{"formula": "Si dangling bond backed by two O and one Si near the SiO₂/Si(110) interface", "case": "1.4 Å into the amorphous SiO2 from interface 1, total charge 0, reaction: Si-H + H2O → Si-OH + H2", "xc": "RPBE", "remark": "one path at one site in one model; not checked against measurements", "initial-state energy relative to the isolated neutral passivated site and gas-phase H₂O [eV]": 0.19, "saddle-point energy measured from the neutral passivated site and a gas-phase H₂O molecule at infinite separation [eV]": 1.86}
{"formula": "Si dangling bond back-bonded to two N and one O near the Si₄O₅N₂/Si(001) interface", "case": "1.9 Å into the amorphous Si4O5N2 from interface 1, total charge 0, reaction: Si-H + H2O → Si-OH + H2", "xc": "r²SCAN+rVV10", "remark": "one path at one site in one model; not checked against measurements", "initial-state energy relative to the isolated neutral passivated site and gas-phase H₂O [eV]": -0.57, "saddle-point energy measured from the neutral passivated site and a gas-phase H₂O molecule at infinite separation [eV]": 1.24, "energy of the final state with respect to the neutral passivated site alone and a free H₂O molecule [eV]": -1.17}
{"formula": "Si dangling bond backed by three C near the nitrided SiO₂/4H-SiC interface on the polar faces", "case": "0.7 Å into the 4H-SiC from interface 1, the Si face, (0001), of 4H-SiC against nitrided SiO2, total charge 0, reaction: Si-H + H2O → Si-OH + H2", "xc": "r²SCAN", "remark": "one path at one site in one model; not checked against measurements", "initial-state energy relative to the isolated neutral passivated site and gas-phase H₂O [eV]": 0.25, "saddle-point energy measured from the neutral passivated site and a gas-phase H₂O molecule at infinite separation [eV]": 1.62, "energy of the final state with respect to the neutral passivated site alone and a free H₂O molecule [eV]": -1.02}
{"formula": "Si dangling bond back-bonded to two N and one O near the Si₂N₂O/Si(001) interface", "case": "3.4 Å into the amorphous Si2N2O from interface 2, total charge 0, reaction: Si-F + H2O → Si-OH + HF", "xc": "r²SCAN+rVV10", "remark": "one path at one site in one model; not checked against measurements", "initial-state energy relative to the isolated neutral passivated site and gas-phase H₂O [eV]": 0.05, "saddle-point energy measured from the neutral passivated site and a gas-phase H₂O molecule at infinite separation [eV]": 1.52}
{"formula": "Si dangling bond with two Si and one O back bonds near the interface of Si(001) with a HfO₂/SiO₂ stack", "case": "0.6 Å into the Si from interface 1, the upper (001) face of Si against SiO2, total charge 0, reaction: Si-F + H2O → Si-OH + HF", "xc": "HSE", "remark": "one path at one site in one model; not checked against measurements", "initial-state energy relative to the isolated neutral passivated site and gas-phase H₂O [eV]": 1.22, "saddle-point energy measured from the neutral passivated site and a gas-phase H₂O molecule at infinite separation [eV]": 2.49, "energy of the final state with respect to the neutral passivated site alone and a free H₂O molecule [eV]": -0.37}
{"formula": "Ge2O≡Si• center near the interface of HfO₂/SiO₂ with Si₀.₇₅Ge₀.₂₅(001) coherently strained to Si", "case": "0.4 Å into the Si0.75Ge0.25 from interface 4, the lower (001) face of Si0.75Ge0.25 against SiO2, total charge 0, reaction: Si-F + H2O → Si-OH + HF", "xc": "HISS", "remark": "one path at one site in one model; the molecule starts bonded to another atom; not checked against measurements", "initial-state energy relative to the isolated neutral passivated site and gas-phase H₂O [eV]": -1.46}
{"formula": "unsaturated Si bond with three Si back-bonds near the SiO₂/Si₀.₇₅Ge₀.₂₅(001) interface, Si₀.₇₅Ge₀.₂₅ being strained to Si", "case": "0.8 Å into the Si0.75Ge0.25 from interface 2, total charge 0, reaction: Si-F + H2O → Si-OH + HF", "xc": "HISS", "remark": "one path at one site in one model; may include a change elsewhere in the stack; not checked against measurements", "initial-state energy relative to the isolated neutral passivated site and gas-phase H₂O [eV]": 0.66, "saddle-point energy measured from the neutral passivated site and a gas-phase H₂O molecule at infinite separation [eV]": 1.38, "energy of the final state with respect to the neutral passivated site alone and a free H₂O molecule [eV]": 0.97}